Computed values

At the DFT (r2SCAN) level, Zn3Ga [P21/m] shows a mean Bader basin volume (Zn) of 15.0 Å³ and a mean Bader basin volume (Ga) of 17.4 Å³. According to r²SCAN+rVV10 shifted to the HSE06 gap, Hg2CdF8 [P-1, #2] has a refractive index at long wavelengths of 2.08, an electronic permittivity of 4.34, a refractive index at 589 nm of 3.95, a birefringence at long wavelengths of 0.759, a birefringence at 589 nm of 3.553 and an onset of direct absorption at 1 per μm of 2.03 eV. According to DFT (r2SCAN), Ti4V2Mo5 [P-1, #2] has a bulk modulus of 175 GPa. According to DFT (r2SCAN), BiGaO3 [Pnma] has a distance to the next valence band of 0.00 eV. At the r²SCAN+rVV10 level, C26H46Si2 [P-1, #2] shows a formation energy of -0.10 eV/atom. At the DFT (r2SCAN) level, Ca4Pd3Cu [Pmm2, #25] shows a shear modulus of 22.5 GPa, a Young's modulus of 58.6 GPa, a Poisson ratio of 0.30, a density of 4.83 g/cm³, a hydrostatic bulk modulus of 49.2 GPa and a universal anisotropy index of 0.47. At the r²SCAN+rVV10 shifted to the HSE06 gap level, Cu2HgSiTe2Se2 [C2, #5] shows a computed onset above band gap of 0.08 eV, an onset of direct absorption at 10 per μm of 1.91 eV, a direct absorption at 589 nm of 15 per μm and an efficiency of an ideal solar cell 0.5 μm thick by direct absorption of 25.4 %. According to DFT (r2SCAN), GdYPt2Ga4 [Amm2, #38] has a plasma frequency of 3.70 eV, a rms Fermi velocity of 5.24 ×10⁵ m/s, a resistivity times mean free path of 20.4 ×10⁻¹⁶ Ω m², a lowest plasma frequency of 3.44 eV, a highest plasma frequency of 3.93 eV and a resistivity times mean free path along best axis of 18.7 ×10⁻¹⁶ Ω m².